compound	space group	functional	ΔHf [eV atom⁻¹]
monoclinic Cd₂CuK₃F₉	C2/m	DFT (r2SCAN)	-2.6
rhombohedral Ga₃Rh₄Ni	R-3m	DFT (r2SCAN)	-0.6
tetragonal RuMnZrHf	P4mm	DFT (r2SCAN)	-0.4
cubic Ir₇Zr₄Si₆	Im-3m	DFT (r2SCAN)	-1.1
SrLaPd2Ge4	Amm2	DFT (r2SCAN)	-0.8
La3RhO7	Cmcm	DFT (r2SCAN)	-2.8
orthorhombic FeAgF₄	Pmna	r²SCAN+U	-2.1
La2Cu15Zn2	R-3m	DFT (r2SCAN)	-0.1
tetragonal Al₄Mg	I4/m	DFT (r2SCAN)	0.0
Rb3WF8	Cmc21	r²SCAN+U	-3.0
hexagonal Ta₁₂P₇	P-6	DFT (r2SCAN)	-0.8
tetragonal Zn₅Ni₃La₂	P-4m2	DFT (r2SCAN)	-0.3
rhombohedral Al₇Cu₂Sr₃	R-3m	DFT (r2SCAN)	-0.3
RbSnBr2Cl	I4/mcm	r²SCAN+rVV10	-1.4
TiPt14Cu	P4/mmm	DFT (r2SCAN)	-0.3
monoclinic Al₅Ni₂Ti₄	P2/m	DFT (r2SCAN)	-0.4